Calculated properties

r2SCANh predicts that Ti2PoO6 (C2) has a volume of 12.5 Å³/atom. r2SCAN gives Li3Cd2SiAs (P-4m2) a volume of 18.2 Å³/atom. r2SCAN gives TlGaSi7Te12 (P1) (temperature: 300) a lattice thermal conductivity along c at 300 K by the Boltzmann equation in r2SCAN of 0.33 W/(m K). r2SCAN, harmonic predicts that SrCuTeF (P4/nmm) (element: Te) has a lowest optical phonon at Γ (negative if imaginary) by r2SCAN of -16 cm⁻¹, a highest phonon at Γ without the LO shift by r2SCAN of 271 cm⁻¹, a lowest phonon among the waves that double the cell (negative if imaginary) by r2SCAN of -30 cm⁻¹, a most imaginary phonon (negative, or 0 if there is none) by r2SCAN of -30 cm⁻¹ and a top of the phonon spectrum by r2SCAN of 353 cm⁻¹.